Simulation summary

Crystal, Space group, System, Functional, E_vac − E_F [eV]
layered LiTiO2, R-3m, "(11-20) surface, 8.6 Å film", PBEsol, 2.86